First-principles data

r2SCAN+rVV10 with HSE06 band edges run on Pnma Sn2S3(001) on top of I-42d SiO2(110) finished: VBO (Sn2S3 − SiO2) = 4.43 eV, CBO (Sn2S3 − SiO2) = -2.17 eV
r2SCAN+rVV10 with HSE06 band edges run on I4/mmm Li2CN2(213) on top of P4_2/mnm TiO2(100), coincidence cell 3 finished: VBO (Li2CN2 − TiO2) = 1.31 eV, CBO (Li2CN2 − TiO2) = 2.86 eV
r2SCAN+rVV10 with HSE06 band edges run on F-43m ZnSe(111)A on top of I222 Ag2BaSnSe4(010) finished: VBO (ZnSe − Ag2BaSnSe4) = -1.80 eV, CBO (ZnSe − Ag2BaSnSe4) = -0.327 eV
r2SCAN+rVV10 with HSE06 band edges run on C2/m As2Te3(100) on Fm-3m NaCl(100) finished: VBO (As2Te3 − NaCl) = 2.71 eV, CBO (As2Te3 − NaCl) = -3.31 eV
r2SCAN+rVV10 with HSE06 band edges run on Pnma YScO3(001) on top of R-3m CaCN2(11-20) finished: VBO (YScO3 − CaCN2) = -0.479 eV, CBO (YScO3 − CaCN2) = 0.970 eV
r2SCAN+rVV10 with HSE06 band edges run on I4/mmm Li2CN2(101) on top of Pna2_1 MgGeN2(100) finished: VBO (Li2CN2 − MgGeN2) = -1.20 eV, CBO (Li2CN2 − MgGeN2) = -0.452 eV
r2SCAN+rVV10 with HSE06 band edges run on Pna2_1 MgGeN2(010) on top of F-43m GaAs(110) finished: VBO (MgGeN2 − GaAs) = -1.91 eV, CBO (MgGeN2 − GaAs) = 0.945 eV
r2SCAN+rVV10 with HSE06 band edges run on Pm-3m PbTiO3(110) on top of Pm-3m BaSnO3(100), coincidence cell 4 finished: VBO (PbTiO3 − BaSnO3) = 0.759 eV, CBO (PbTiO3 − BaSnO3) = 0.882 eV
r2SCAN+rVV10 with HSE06 band edges run on P-3m1 CaMg2As2(0001) on top of P-62m CaAgAs(10-10) finished: VBO (CaMg2As2 − CaAgAs) = -0.797 eV, CBO (CaMg2As2 − CaAgAs) = 0.943 eV
r2SCAN+rVV10 with HSE06 band edges run on P6_3/mmc MoTe2(0001) on top of C2/c Nb2O5(001) finished: VBO (MoTe2 − Nb2O5) = 3.37 eV, CBO (MoTe2 − Nb2O5) = 0.469 eV
r2SCAN+rVV10 with HSE06 band edges run on Pnma YCrO3(110) on top of R-3 MgPdF6(01-12) finished: VBO (YCrO3 − MgPdF6) = 1.95 eV, CBO (YCrO3 − MgPdF6) = 2.14 eV
r2SCAN+rVV10 with HSE06 band edges run on P-43m Cu3NbSe4(100) on top of P4/nmm SnO(001) finished: VBO (Cu3NbSe4 − SnO) = -0.883 eV, CBO (Cu3NbSe4 − SnO) = 1.02 eV
r2SCAN+rVV10 with HSE06 band edges run on P4mm BaTiO3(110) on top of R-3m B(11-20), coincidence cell 2 finished: VBO (BaTiO3 − B) = -3.74 eV, CBO (BaTiO3 − B) = -2.51 eV
r2SCAN+rVV10 with HSE06 band edges run on Pnma BaCl2(101) on top of P-1 HfZrO4(110) [baddeleyite (110)] finished: VBO (BaCl2 − HfZrO4) = -0.762 eV, CBO (BaCl2 − HfZrO4) = 0.120 eV
r2SCAN+rVV10 with HSE06 band edges run on Fm-3m CaTe(100) on top of Fd-3m Ge(100) finished: VBO (CaTe − Ge) = -1.27 eV, CBO (CaTe − Ge) = 0.0825 eV
r2SCAN+rVV10 with HSE06 band edges run on Ibam SiSe2(100) on R-3m Bi2Te3(0001) finished: VBO (SiSe2 − Bi2Te3) = -0.884 eV, CBO (SiSe2 − Bi2Te3) = 1.51 eV